DFT results

C5Ge2Si3 in R3m by r²SCAN+rVV10 => DOS near E_F (about ±0.2 eV) 0.117 states/eV per atom
GeIn in F-43m, at 4 GPa by vdW-DF-C09 => DOS near E_F (about ±0.2 eV) 0.631 states/eV per atom, mean magnitude of the group velocity on the Fermi surface 7.330 10⁵ m/s, elastic stiffness constant C11 57.71 GPa, elastic stiffness constant C12 68.64 GPa, elastic stiffness constant C44 -7.35 GPa
AlBi2O6Ti in Fm-3m by PW91 (remark: doubtful) => DOS near E_F (about ±0.2 eV) 0.348 states/eV per atom
molybdenum monocarbide in P63/mmc by LDA => DOS near E_F (about ±0.2 eV) 0.383 states/eV per atom, mean magnitude of the group velocity on the Fermi surface 3.598 10⁵ m/s
Co2Si2Zr in I4/mmm, +3% uniaxial strain along [001] by GGA-PBEsol => DOS near E_F (about ±0.2 eV) 0.481 states/eV per atom, strain energy 9.829 meV/atom, stress along the uniaxial loading direction (positive for tension) 8.134 GPa
CuO2Sn in P4mm by LDA+U (remark: doubtful) => DOS near E_F (about ±0.2 eV) 0.427 states/eV per atom
CoNiSi4 in P4/mmm, +2% biaxial strain in the (001) plane by LDA => DOS near E_F (about ±0.2 eV) 0.178 states/eV per atom
Bi2RuTiO6 in Pmm2 by r²SCAN => DOS near E_F (about ±0.2 eV) 0.284 states/eV per atom